Q: What does DFT (r2SCAN) give for Bi2O6S (C2/c)?
A: The electron m* at 3° relative to the c axis is 0.43 m_0, the me* along b is 0.51 m_0 and the me* (3° from a*) is 1.4 m_0.

Q: What does DFT (r2SCAN) give for AuPt2Fe (R-3m)?
A: The interband part of Im ε(ω) at a photon energy of 0.5 eV is 84, the interband part of Im ε(ω) at a photon energy of 0.75 eV is 62, the interband part of Im ε(ω) at a photon energy of 1 eV is 54, the interband part of Im ε(ω) at a photon energy of 1.25 eV is 39, the interband part of Im ε(ω) at a photon energy of 1.5 eV is 24 and the interband part of Im ε(ω) at a photon energy of 2 eV is 19.